Simulation summary

According to rev-vdW-DF2, BF3 on TiN(111) terminated by a complete O layer in the following N positions, with H on one third of the O (coverage 1.08 per nm², intact) (remark: an idealized termination) has a shortest interfacial B-O bond, adsorbate B to substrate O of 1.53 angstrom.
According to rev-vdW-DF2, BCl3 over Ir(111) partly covered by a (2×2) O adlayer of one-quarter monolayer in fcc threefold hollows (coverage 0.98 per nm², intact) (remark: partly dissociated, with a bond stretched by over 18%; a bond of the surface opens) has a shortest interfacial B-O bond, adsorbate B to substrate O of 1.34 angstrom.